{"formula": "strontium nitride (Sr3N2)", "sg": "C2/m, #12", "case": "+3% uniaxial strain parallel to [100]", "xc": "HSE06 hybrid DFT", "calculated E_g [eV]": 1.37}